wurtzite-type CaO supercell (16 f.u.) with 8 Zn substituting for Ca, one quasi-random realization, no residual stress by PBEsol (remark: not checked against measurements; the wurtzite cell's phonons weren't tested) => ΔE vs. the rock-salt structure 15.1 meV per formula unit
wurtzite-type CaO supercell (16 f.u.) with 2 Zn substituting for Ca, one quasi-random realization, no residual stress by HSE06 on r²SCAN+rVV10 geometries (remark: not checked against measurements; the wurtzite cell's phonons weren't tested) => ΔE vs. the rock-salt structure 104.7 meV per formula unit